MgScPt [Cmcm] | PET-OMat-S (machine-learned potential) | mean atomic volume 18.9 Å³ per atom